Within DFT-HSE06, a two-dimensional structure of As4Se3S3 (remark: doubtful) is found to have an electron affinity (EA) of 3.36 eV.